SevenNet-l3i5 (machine-learned potential) gives InBSb₂ (#160) (remark: without LO-TO splitting) a maximum zone-center phonon frequency (no LO-TO splitting) of 520 cm-1.

DD-r2SCANH predicts that Sc2PbSnO6 (R3) (+2% biaxial strain in the (0001) plane) has a theoretical smallest valence-to-conduction band gap at the same k-point of 4.098 eV.